DFT results

Compound & Symmetry & System & Functional & Remark & Formation energy E$_{f}$ [eV] \\
\hline
platinum (Pt) & - & neutral interstitial nitrogen, relative to the pure elements, supercell of 27 atoms & PBE & doubtful: it includes the strain energy of another functional's geometry & 3.39 \\
Zr2Pt3S3Se7 & P3m1 & neutral Pt vacancy (site 1 of 3), 45-atom cell, from the pure elements & r2SCAN+D3(BJ) & - & 4.45 \\